DFT results

one F atom on freestanding O-doped porous graphene (one C₆ ring removed, O substituting for the 6 rim atoms), in the landing configuration
functional: r²SCAN+rVV10
highest harmonic normal-mode frequency of the guest with all host atoms fixed: 539 cm^-1
harmonic vib. freq. of the guest (2nd highest, frozen host): 281 cm^-1
3rd highest harmonic normal-mode frequency of the guest with all host atoms frozen: 250 cm^-1

P substituting for Al at the coincidence interface of NiAl(110) with two sheets of graphene, one solute atom per 1.04 nm², matched at 9:20 surface cells, rotated by 30°, graphene strained by 0.8% and -1.2%
functional: r²SCAN+rVV10
remark: not checked against measurements; an idealized interface, with no sites tried inside the graphene
substitutional-solute segregation energy to the NiAl fracture surface from bulk NiAl (negative for favorable segregation): -1.09 eV

the reaction CHCHCCCHCHCC* + O* → CCHCCCHCHCC* + OH* on Rh(100)
functional: harmonic transition-state theory on RPBE//rev-vdW-DF2
log10(k_f/s⁻¹) at 200 °C, per site at unit coverages: 0.7
log10(k_f/s⁻¹) at 300 °C, per site at unit coverages: 2.8
log10(k_f/s⁻¹) at 400 °C, per site at unit coverages: 4.3
base-10 logarithm of the per-site reverse rate constant in s⁻¹ at 300 °C and unit coverages: 2.6

one Ir atom filling a single W vacancy 3.1 Å beneath the Si-terminated (112) facet of tetragonal-phase WSi2
functional: rev-vdW-DF2
remark: this method missed its lab check on pure metals
substitutional energy of Ir at the W site (μ_Ir and μ_W from the pure solids): -0.17 eV
impurity segregation energy, E(this site) − E(same site type 5.1 Å deep): -0.26 eV

amorphous mixed oxide of indium, gallium and zinc in the atomic proportions 1:1:4, H atom (neighbours In at 1.78 Å (which has 4 O), In at 2.12 Å (4 O), Zn at 2.19 Å (4 O); nearest O at 2.26 and 2.66 Å) at an O vacancy with one H 2.5 Å away (charge 0; as H on metal; the missing O was bonded to 1 In, 1 Ga and 2 Zn; the metals nearest to the vacant site are Ga at 1.8 Å, Zn at 2.1 Å, In at 2.4 Å, Zn at 2.5 Å and Ga at 3.3 Å)
functional: HSE06 on r²SCAN geometries
remark: not checked against measurements; a learned potential made the glass; this form is never the stable one in HSE06
¹H Fermi contact hyperfine coupling: 35.2 MHz
¹H A-tensor principal value (smallest by absolute value): 33.3 MHz
middle eigenvalue of the ¹H hyperfine matrix (ordered by magnitude): 33.6 MHz
¹H A-tensor principal value (largest by absolute value): 38.6 MHz

4H-SiC (P63mc), B on C's site next to B on C's site, 4H polytype, charge 0, on the C site with 4 Si at 1.89 Å, atom: C with 4 Si at 1.89 to 1.91 Å, 3.2 Å from the defect
functional: HSE06 ΔSCF on r²SCAN geometries
remark: such values missed their lab check
C 1s XPS chemical shift vs. the equivalent site in the defect-free crystal: 0.15 eV
C 1s BE shift referenced to the mean over C sites in the pristine host: 0.18 eV

vacancy-compensated Ge-doped zinc-blende ZnO (Ge on 4.17% and vacancies on 4.17% of cation sites), zero pressure, one Zn44Ge2O48 SQS
functional: r²SCAN+rVV10
remark: not checked against measurements
energy above the wurtzite phase: 20.6 meV per formula unit

dipalladium silicide (Pd2Si) (P-62m, no. 189), Fe2P structure, sheared on the (11-20) plane in the [0001] direction, all other stresses zero
functional: r2SCAN
relative volume change at 1.4% shear strain: 0.0 %
relative volume change at 3.5% shear strain: 0.1 %
relative volume change at 7% shear strain: 0.4 %
relative volume change at 8.8% shear strain: 0.7 %
relative volume change at 10.5% shear strain: 1.0 %
relative volume change at 12.2% shear strain: 1.3 %

amorphous InZnO_x (In/Zn = 1/3), O atom (bonded to 4 Zn at 1.89 to 2.04 Å), quenched sample no. 7, free of defects
functional: LAK on r²SCAN geometries
remark: such values missed their lab check; a learned potential made the glass
¹⁷O quadrupolar coupling constant C_Q: 3.55 MHz

hafnium(IV) silicate (HfSiO4) (I41/amd, no. 141), Sb incorporated on the Hf sublattice (SbHf), charge -2, spin 1/2, about D2d symmetry, nucleus: O with 1 Si at 1.65 Å and 2 Hf at 2.08 to 2.21 Å, 4.31 Å from the atom with the most spin, mean of 4 alike
functional: PBEsol on HSE06 geometries
remark: this charge is never the stable one
isotropic hyperfine parameter a for ¹⁷O: -4.45 MHz
¹⁷O anisotropic HFCC A_aniso (A∥ = A_iso + 2A_aniso): -0.40 MHz
eQV_zz/h at the ¹⁷O nucleus: 2.73 MHz
atomic spin population (Voronoi partitioning): 0.003 electrons

amorphous InZnO_x (In/Zn = 1/5), O atom (bonded to 4 Zn; 3.53 Å from the defect) at an O vacancy (charge +2; the missing O was bonded to 4 Zn; nearest metals Zn at 1.9 Å, Zn at 2.2 Å, Zn at 2.5 Å, Zn at 2.5 Å and Zn at 3.3 Å)
functional: r2SCAN
remark: such values missed their lab check; a learned potential made the glass
¹⁷O quadrupolar coupling constant C_Q: -2.01 MHz
η_Q: 0.79

amorphous InZnO_x (In/Zn = 2/1), Zn atom (neighbours O at 1.87, 1.95 and 2.16 Å; H at 1.60 Å; nearest metal Zn at 2.61 Å; 1.6 Å from the defect) at an O vacancy holding two H (charge 0; as two H on metals; the missing O was bonded to 1 In and 2 Zn; nearest metals Zn at 2.0 Å, In at 2.1 Å, Zn at 2.3 Å, In at 3.4 Å and In at 3.4 Å)
functional: HSE06 ΔSCF on r²SCAN geometries
remark: not checked against measurements; a learned potential made the glass
zinc 2p core-level binding energy minus its mean value in the film without defects: 0.31 eV

diffusion of the N vacancy along the Σ11 (113)[1-10] symmetric tilt grain boundary in rock-salt TiN
functional: PBEsol
remark: not checked against measurements
activation energy for migration along [1-10]: 0.77 eV
activation energy for migration along [33-2]: 2.39 eV
migration barrier along the easiest direction, referenced to bulk: -2.94 eV
migration barrier in the easiest direction minus the bulk's, plus the segregation energy: -2.87 eV

Ru(0001), with a full layer of H in fcc hollows, C atom (in a molecule with no bond to the surface; bonded to 3 H and Al; one of 2 alike) of intact adsorbed AlMe2(OiPr), coverage 0.99 per nm²
functional: r²SCAN on r²SCAN+rVV10 geometries
remark: at best metastable, as a reacted form is lower
atoms-in-molecules (AIM) charge on C in the ground state: -0.77 e
final-state partial charge on C from Bader analysis, including the charge of the core hole: -1.38 e
number of electrons gained by the adsorbate on core-hole formation from Bader analysis, which overestimates the charge transfer: 0.24
spread of the C 1s initial-state shifts across like atoms (highest minus lowest): 0.10 eV

alpha-diarsenic triselenide, Cl interstitial defect (Cl_i)
functional: DD-RSH-CAM
remark: the guest may have taken a host atom's site; this charge state isn't settled
nearest-neighbour distance d_NN of Cl (neighbour: As), charge +3: 2.23 angstrom

H(ads) on Al3Ti(110) (Al termination, Cl precoverage 11.4 nm⁻²), slab cell with a surface area of 1.4 nm²
functional: rev-vdW-DF2
remark: this method missed its lab check on clean surfaces; the surface itself rearranges; the layer rearranges into a lower form than its reference; an adsorbed state may be short-lived; the layer has a lower arrangement that the search missed; may include a further rebuilding of the surface
formation energy E_f with respect to gaseous H2: -0.28 eV
ΔΔE_ads vs. clean surface (positive = weaker binding): -0.13 eV

wurtzite ZnO (P63mc), Cu on Zn's site next to N on O's site, charge -1, spin 1/2, about C3v symmetry, nucleus: O with 4 Zn at 1.95 to 2.03 Å, 4.91 Å from the atom with the most spin, mean of 3 alike
functional: r²SCAN on HSE06 geometries
eQV_zz/h at the ¹⁷O nucleus: 0.50 MHz
atomic spin population (Voronoi partitioning): 0.009 electrons

O-covered Ir(111) (0.25 ML, fcc sites, 2×2), Cl atom (in Cl3MoO; bonded to Mo; one of 2 alike) of reacted MoOCl4 (split into Cl3MoO (on Ir and O) and Cl (on Ir)), surface concentration Γ = 0.98 nm⁻²
functional: RPBE ΔSCF on r²SCAN+rVV10 geometries
remark: its lab check passed, but had no case like this; other products may be lower
Cl 2p3/2 core-level binding energy relative to E_F (calibrated against one experimental peak): 197.89 eV

Zn2SnO4 (P4122) with Mo on 6.25% of the Zn sites (1.5×10²¹ cm⁻³), periodic array of neutral dopants, site beside 6 O, at the undoped r2SCAN lattice, no spin-orbit coupling
functional: HSE06 on r²SCAN geometries
remark: not checked against measurements; one dopant per cell can't show mixed charge states
no. of mobile electrons per dopant atom: 1

surface obtained by adding 28.3 F atoms per nm² to bare W(110), recoil ejection of F from the surface, 6.796 eV primary knock-on atom F in the topmost position, 1 F–W bond to the slab, directed along the normal toward vacuum, 0.85 nm² cell, 0 K, one simulation
functional: r²SCAN molecular dynamics
restoring force on the fluorine atom at t = 6.84 fs: 4.60 eV/Å
restoring force on the fluorine atom at t = 15.42 fs: 3.20 eV/Å
restoring force on the fluorine atom at t = 26.8 fs: 1.38 eV/Å
restoring force on the fluorine atom at t = 38.49 fs: 0.72 eV/Å
restoring force on the fluorine atom at t = 54.56 fs: 0.34 eV/Å

the second intermediate in the aqueous cleavage of the Ge-Ge bond of GeH(GeH3)(OH)-GeH3 (a cluster model of germanium) by water (helped by NH3), 3 further explicit waters, etchant at 1 mol/L, associative path; at this point: with the bond broken and a new group on the center
functional: B3LYP-D4/C-PCM
d(Ge–Ge) for the bond to the leaving group: 4.312 angstrom

(100) germanium with a 2×1 dimer reconstruction and every dimer atom singly F-terminated, etch step (*Ge)2GeF2 + H(g) → (*Ge)GeHF2 + *Ge• (H• breaking the Ge-Ge back bond; once the site has reacted with 1 F2), A_cell = 1.28 nm²
functional: HSE06-D3(BJ)//r²SCAN+rVV10
remark: not checked against measurements
reaction energy from separated reactants to product: -1.25 eV
reaction energy ΔE at the best site identified (product minus isolated reactants): -1.31 eV

Ca-doped, O-deficient tetragonal Hf0.5Zr0.5O2 (P42/nmc) with Ca on 6.25% of cation sites and compensating vacancies on 3.12% of O sites, epitaxial constraint: polar phase (001), biaxial strain +2%, orientation of lowest energy for this phase, 1 SQS, Hf15Zr15Ca2O62
functional: LDA
remark: the same calculation in r2SCAN+rVV10 missed its lab check; the tetragonal cell is distorted, and is tetragonal only on average
energy relative to the polar o-phase (Pca2_1) film: -3.8 meV per formula unit

amorphous InGaO_x (In/Ga = 1/5), O atom (bonded to 3 Ga; 3.29 Å from the defect) at interstitial H (charge +1; as a hydroxyl; nearest metals Ga at 2.5 Å, Ga at 2.6 Å, In at 2.8 Å, Ga at 2.8 Å and In at 2.9 Å)
functional: r2SCAN
remark: not checked against measurements; a learned potential made the glass; without the cell's charged background, about 0.2 eV higher per unit of positive charge; with the core hole its sign may differ
initial-state O 1s core-level binding energy shift relative to the O average in the defect-free film: 0.41 eV
initial-state contribution to the O 1s binding energy shift, referenced to the same atom with no defect present: 0.04 eV

reactant complex (RC) for the ligand-exchange reaction VCl4 + AlH(CH3)2 → VHCl3 + Al(CH3)2Cl in the gas phase, doublet state
functional: r²SCAN-D4//ωB97X-D3(BJ)
remark: not checked against measurements
relative enthalpy ΔH at 298 K (isolated reactants taken as zero): -23.6 kJ mol⁻¹

adsorbed tantalum cluster of 4 atoms on single-layer MoTe2, not reacted with the substrate
functional: PBEsol
remark: the same calculation in r2SCAN+rVV10 missed its lab check; the flat form isn't level
flat-lying to heaped or upright conversion energy: -0.77 eV

α-aluminum(III) oxide (R-3c, no. 167), Ge–Ge defect pair (GeAl–GeAl), charge +1, spin 1/2, about C3 symmetry, nucleus: O with 2 Al at 1.85 to 1.88 Å and 1 Ge at 1.93 Å, 2.25 Å from the atom with the most spin, mean of 3 alike
functional: r²SCAN on HSE06 geometries
remark: this charge is never the stable one; the sign means little, as η is near 1
eQV_zz/h at the ¹⁷O nucleus: 3.10 MHz

MgO (Fm-3m), B on Mg's site next to N on O's site, charge +1, spin 1/2, about Cs symmetry, nucleus: Mg with 5 O at 2.04 to 2.13 Å and 1 N at 2.25 Å, 2.25 Å from the atom with the most spin, mean of 2 alike
functional: HSE06
remark: this charge is never the stable one; the isotropic part lacks core polarization
²⁵Mg principal hyperfine coupling constant of smallest magnitude: 0.40 MHz
magnesium-25 hyperfine interaction along the principal axis of second-strongest coupling: 2.37 MHz
²⁵Mg principal hyperfine coupling constant of largest magnitude: 2.40 MHz

InSb (F-43m) with Zn on 6.25% of the In sites (9.0×10²⁰ cm⁻³), periodic array of neutral dopants, at the undoped r2SCAN+rVV10 lattice, no spin-orbit coupling
functional: LAK on r²SCAN geometries
remark: the same calculation in HSE06 missed its lab check
absorption-edge blueshift: 0.580 eV
optical effective mass of the valence-band holes: 0.407 m_0
Drude plasma frequency: 1.75 eV

TiAlN2 (I41/amd, no. 141), He_i diffusion
functional: PBEsol on rescaled r²SCAN geometries
remark: not checked against measurements
3D migration energy barrier E_m without zero-point correction: 0.46 eV
E_m for 3D diffusion (incl. r2SCAN ZPE): 0.43 eV

elementary step SiI3OCH3* → SiI2OCH3* + I* on the Si-terminated (210) surface of HfSi (cell with b < c < a)
functional: optB88-vdW//rev-vdW-DF2
remark: not checked against measurements; an adsorbate has partly split
ΔE_rxn (species adsorbed separately): -0.89 eV

zinc-blende AlAs (F-43m), Be on Al's site next to a vacancy of As, charge 0, atom: As with 1 Be at 2.22 Å and 3 Al at 2.45 to 2.46 Å, 2.2 Å from the defect
functional: r2SCAN
remark: the vacancy's electrons may be shared out unevenly
QTAIM atomic charge of As in the ground state: -2.05 e
change in As Bader charge relative to the perfect crystal: -0.06 e